| Crystal | Case | Functional | Wiberg bond index (WBI) for the In-P bond to the departing group | Intrinsic atomic orbital (IAO) charge on the In center [e] | Intrinsic atomic orbital (IAO) charge of the departing phosphorus [e] |
|---|---|---|---|---|---|
| intermediate (INT) along the aqueous-phase pathway for In–P bond breaking by the OH⁻ anion in the In(OH)<sub>2</sub>(H<sub>2</sub>O)-PH<sub>2</sub> cluster model of InP | 4 further explicit waters, etchant at 1 mol/L, hydrolysis; at this point: with the bond broken and no new group other than water on the metal | ωB97M-V/SMD//B3LYP-D4 | 0.04 | 1.57 | -0.66 |
| intermediate 1 in the scission of the In-P bond of InP (cluster model In(OH)<sub>2</sub>(H<sub>2</sub>O)-PH<sub>2</sub>) by H<sub>2</sub>SO<sub>4</sub> in an aqueous medium | 3 further explicit waters, etchant at 1 mol/L, its parts already together, a path on which the metal first binds the new group; at this point: with the bond whole and no new group other than water on the metal | ωB97M-V/SMD//B3LYP-D4 | 0.53 | 1.50 | 0.23 |